DFT results

ordered Ag2TiSTe1.5Se0.5 (P1) by LDA -> formation energy from the elements -0.46 eV atom⁻¹
LaHTe2 (P21/m) by PBEsol -> formation energy from the elements -0.88 eV atom⁻¹
CaTiTeO6 (P312) by RPA@r2SCAN -> formation energy from the elements -2.43 eV atom⁻¹
Na2LiSbS4 (P-42m) by TM -> formation energy from the elements -0.81 eV atom⁻¹
CsInSe2 (C2/c) by r2SCAN+D3(BJ)-ATM (remark: doubtful: it includes the strain energy of another functional's geometry) -> formation energy from the elements -1.11 eV atom⁻¹
In6N2P3As (P3m1) by WC -> formation energy from the elements 0.03 eV atom⁻¹
Hf2GeN (P63/mmc) by r2SCAN+SOC -> formation energy from the elements -1.18 eV atom⁻¹
Sr2ScAgO4 (P4/mmm) by MACE-MPA-0+D3(BJ) (machine-learned potential) -> formation energy from the elements -2.65 eV atom⁻¹
Y2AgAuS4 (Pm) by r2SCAN+D3(BJ) -> formation energy from the elements -1.55 eV atom⁻¹
InAl5N6 (P31m) by PBEsol -> formation energy from the elements -1.21 eV atom⁻¹
W4ZnGeC2 (P-6m2) by r2SCAN -> formation energy from the elements 0.17 eV atom⁻¹
Hf3Ru3BP2 (P-62m) by r2SCAN+SOC (remark: doubtful: it includes the strain energy of another functional's geometry) -> formation energy from the elements -1.05 eV atom⁻¹